Calculations on V₄AuC₂S [P6̄m2, no. 187] with r2SCAN yield a resistivity times mean free path along worst axis of 21.1 ×10⁻¹⁶ Ω m².